Crystal & Case & Method & Result \\
\hline
gaseous YCl2(NHMe) & name: dichloro(methylamido)yttrium & ωB97M-V//ωB97X-D3(BJ) & weight of N-centered 2p orbitals in the vertical-ionization hole orbital 75 %; weight of H-centered 1s orbitals in the vertical-ionization hole orbital 10 %; weight of Y-centered 4d orbitals in the vertical-ionization hole orbital 8 %; RMS radius of the orbital vacated by vertical ionization 1.4 Å \\
gaseous NEt3 & name: triethylamine & ωB97M-V//ωB97X-D3(BJ) & weight of N-centered 2p orbitals in the vertical-ionization hole orbital 67 %; weight of H-centered 1s orbitals in the vertical-ionization hole orbital 16 %; weight of C-centered 2p orbitals in the vertical-ionization hole orbital 10 %; RMS radius of the orbital vacated by vertical ionization 1.6 Å \\
gaseous Mg(NMe2)(OH) & name: (dimethylamido)(hydroxo)magnesium & ωB97M-V//ωB97X-D3(BJ) & weight of N-centered 2p orbitals in the vertical-ionization hole orbital 77 %; weight of H-centered 1s orbitals in the vertical-ionization hole orbital 19 %; RMS radius of the orbital vacated by vertical ionization 1.5 Å \\
gaseous WO2(NMe2)2 & name: bis(dimethylamido)dioxotungsten & ωB97M-V//ωB97X-D3(BJ) & weight of N-centered 2p orbitals in the vertical-ionization hole orbital 74 %; weight of H-centered 1s orbitals in the vertical-ionization hole orbital 16 %; weight of O-centered 2p orbitals in the vertical-ionization hole orbital 5 %; RMS radius of the orbital vacated by vertical ionization 2.3 Å \\
gaseous InMe2(NH2) & name: amidodimethylindium & ωB97M-V//ωB97X-D3(BJ) & weight of N-centered 2p orbitals in the vertical-ionization hole orbital 92 %; weight of In-centered 5p orbitals in the vertical-ionization hole orbital 6 %; RMS radius of the orbital vacated by vertical ionization 1.2 Å \\
gaseous TiCp(NH2)3 & name: triamido(cyclopentadienyl)titanium & ωB97M-V//ωB97X-D3(BJ) & weight of N-centered 2p orbitals in the vertical-ionization hole orbital 65 %; weight of C-centered 2p orbitals in the vertical-ionization hole orbital 22 %; weight of Ti-centered 3d orbitals in the vertical-ionization hole orbital 10 %; RMS radius of the orbital vacated by vertical ionization 2.1 Å \\
gaseous SiH3(NiPr2) & name: (diisopropylamino)silane (DIPAS) & ωB97M-V//ωB97X-D3(BJ) & weight of N-centered 2p orbitals in the vertical-ionization hole orbital 69 %; weight of C-centered 2p orbitals in the vertical-ionization hole orbital 15 %; weight of H-centered 1s orbitals in the vertical-ionization hole orbital 11 %; RMS radius of the orbital vacated by vertical ionization 1.7 Å \\
gaseous Bi(NMe2)3 & name: tris(dimethylamido)bismuth & ωB97M-V//ωB97X-D3(BJ) & weight of N-centered 2p orbitals in the vertical-ionization hole orbital 78 %; weight of H-centered 1s orbitals in the vertical-ionization hole orbital 18 %; RMS radius of the orbital vacated by vertical ionization 2.3 Å \\